Computed values

- F⁻ attack on a Sc(OH)F(H$_{2}$O)-OSc(OH)$_{2}$(H$_{2}$O) cluster representing Sc$_{2}$O$_{3}$ with Sc–O bond rupture in aqueous medium, 3 extra explicit H2O, [etchant] = 1 M, incoming ligand coordinates to the metal first: r²SCAN-D4/SMD//B3LYP-D4 (remark: this method missed its lab check; the change with temperature is unreliable; the metal has fewer neighbors than in many solids, so may react far more easily than its film; the metal may hold too few waters; ωB97M-V's barriers on metals are below measured ones; forms with a further bridge, which can be much lower, were left out) base-10 logarithm of the per-bond Eyring rate in s⁻¹ at 80 °C and an etchant concentration of 1 mol L⁻¹ 6.1
- interstitial H near the interface of monoclinic HfO2(001) on amorphous SiO2, 0.5 Å into the amorphous SiO2 from interface 2, bonded to 1 O at charge +1, bonded to 2 Hf at charge -1: HSE06 (remark: one site in one model; a metastable level; the H stays a proton, with its electrons on the stack's own atoms; this method missed its lab check) (0/-1) charge transition level above the a-SiO$_{2}$ VBM 3.95 eV, (0/-1) charge transition level below the CBM of amorphous SiO$_{2}$ 3.52 eV